DFT results

Ti3BeB4C [P-6m2]
functional: DFT (r2SCAN)
net magnetic moment μ: 0.00 μ_B/atom

Ag2GeTe3 [Cc, No. 9]
functional: r2SCAN+rVV10
net magnetic moment μ: 0.00 μ_B/atom

HgCd2BeTe4 [P-4m2, No. 115]
functional: r2SCAN+rVV10
net magnetic moment μ: 0.00 μ_B/atom

Cs2Cr2Te3 [P-1, No. 2]
functional: DFT (r2SCAN)
remark: the magnetic order is undecided
net magnetic moment μ: 0.29 μ_B/atom

YScNi2Sb2 [P-4m2, No. 115]
functional: DFT (r2SCAN)
net magnetic moment μ: 0.00 μ_B/atom

Rb3CuO2F2 [Pmma, No. 51]
functional: r2SCAN+rVV10
net magnetic moment μ: 0.00 μ_B/atom

Ag2CoFeO4 [R-3m, No. 166]
functional: r2SCAN+U
net magnetic moment μ: 0.00 μ_B/atom

LaPt3Se4 [Pm-3n]
functional: r2SCAN+rVV10
net magnetic moment μ: 0.00 μ_B/atom

In2ICl [I-4m2, No. 119]
functional: r2SCAN+rVV10
net magnetic moment μ: 0.00 μ_B/atom

Li2SnS3 [C2/m, No. 12]
functional: r2SCAN+rVV10
net magnetic moment μ: 0.00 μ_B/atom

ZnAl2SnSb4 [I-42m]
functional: DFT (r2SCAN)
net magnetic moment μ: 0.00 μ_B/atom

silver tetrathiophosphate [I-42m, No. 121]
functional: DFT (r2SCAN)
net magnetic moment μ: 0.00 μ_B/atom

germanium(IV) sulfide [Cmmm, No. 65]
functional: r2SCAN+rVV10
net magnetic moment μ: 0.00 μ_B/atom

LiSrAl3 [I-4m2, No. 119]
functional: DFT (LDA)
net magnetic moment μ: 0.00 μ_B/atom

delafossite CuAlO2 [R-3m]
functional: hybrid DFT (HSE06)
net magnetic moment μ: 0.00 μ_B/atom

YMoO3 [Pnma]
functional: r2SCAN+U
net magnetic moment μ: 0.00 μ_B/atom

AuScS2 [R-3m, No. 166]
functional: r2SCAN+rVV10
net magnetic moment μ: 0.00 μ_B/atom

CdGa3(CN2)N3 [P3m1, No. 156]
functional: hybrid DFT (HSE06)
net magnetic moment μ: 0.00 μ_B/atom

Sr3TiGeO7 [I4mm, No. 107]
functional: DFT (r2SCAN)
net magnetic moment μ: 0.00 μ_B/atom

KNaNi2O4 [P1, No. 1]
functional: hybrid DFT (HSE06)
net magnetic moment μ: 0.00 μ_B/atom

thallium indium diselenide [R3m, No. 160]
functional: DFT (r2SCAN)
net magnetic moment μ: 0.00 μ_B/atom

LiMnO4 [Cmcm]
functional: DFT (r2SCAN)
net magnetic moment μ: 0.00 μ_B/atom

Li3Be2ZnAs3 [P3m1, No. 156]
functional: DFT (r2SCAN)
net magnetic moment μ: 0.00 μ_B/atom

In2Si2O7 [Pnma]
functional: r2SCANh
net magnetic moment μ: 0.00 μ_B/atom